First-principles data

substitutional Sb on the Mo site in amorphous Mo2C, average over sites by DFT-r2SCAN (remark: not checked against measurements; a learned potential made the glass; some hops differ from the host atom's; sites were chosen for an easy hop of the host's atom) -> dopant–vacancy pair binding energy, adjacent Mo vacancy, positive if attractive 0.62 eV
substitutional Zr on the Mo site in amorphous MoN, average over sites by RPBE on r2SCAN geometries (remark: not checked against measurements; a learned potential made the glass; some hops differ from the host atom's; sites were chosen for an easy hop of the host's atom) -> dopant–vacancy pair binding energy, adjacent Mo vacancy, positive if attractive 0.38 eV, vacancy-assisted diffusion activation energy measured from the Mo self-diffusion value (difference of migration barriers, less the binding to the vacancy) -0.85 eV
substitutional Au on the Mo site in amorphous Mo2C, average over sites by RPBE on r2SCAN geometries (remark: not checked against measurements; a learned potential made the glass; some hops differ from the host atom's; sites were chosen for an easy hop of the host's atom) -> dopant–vacancy pair binding energy, adjacent Mo vacancy, positive if attractive 0.37 eV
substitutional Ta on the Mo site in amorphous Mo2C, average over sites by PBEsol on r2SCAN geometries (remark: not checked against measurements; a learned potential made the glass; sites were chosen for an easy hop of the host's atom) -> dopant–vacancy pair binding energy, adjacent Mo vacancy, positive if attractive 0.09 eV, vacancy exchange barrier with a neighboring Mo vacancy 0.82 eV, vacancy-assisted diffusion activation energy measured from the Mo self-diffusion value (difference of migration barriers, less the binding to the vacancy) -0.26 eV